We ran r²SCAN+rVV10 on the (100) facet of polar orthorhombic ZrO₂ (film 10.5 angstroms in thickness) (remark: doubtful: the cells may differ in a second way, such as a distortion that only some of them made, so their differences needn't come from the stated change) and found that its surface formation energy is 1.7 J/m2. Experimentally, ZrO2 (monoclinic, P21/c) has a mean surface energy of 1.9 J/m² (surface enthalpy, derived from calorimetric data).
When a sheet of TiAsCl (P3m1) (1 layer) is calculated with HSEsol, the calculated direct band gap is 1.661 eV.
We ran GGA-PBE on a neutral Cu vacancy defect (site 2 of 3) in Sn₂CuAu (R3) (24-atom cell, chemical potentials of the pure elements) and found that its formation enthalpy is 0.3 eV.
We ran r²SCAN+rVV10 on a substitutional Se impurity at the As site (site 5 of 6) in AlIn₂As₃ (P3m1) (1/24 substitution) and found that its calculated largest spacing between adjacent energy levels near the Fermi level is 0.511 eV and its calculated energy gap between occupied and unoccupied states is 0.000 eV.